Calculated properties

trigonal TaNiGa [P31m], Sn_{Ga}, 1 out of 9
functional: r2SCAN+SOC
substitution energy: 1.27 eV

trigonal Zr3IrRh2Zn3 [P31m], N_{i}⁰, 27-atom supercell
functional: r2SCAN
greatest distance moved by any host atom: 0.395 angstrom

hexagonal Cd3SSeTe [P63mc], O_{S}, 1 out of 6
functional: r2SCAN+rVV10
remark: doubtful: it includes the strain energy of another functional's geometry
substitution energy: 0.04 eV

NbV2Ga2 [C2/m], (001) surface, 14.5 Å film
functional: HSE06
remark: doubtful: it includes the strain energy of another functional's geometry
E_surf: 2.68 J/m²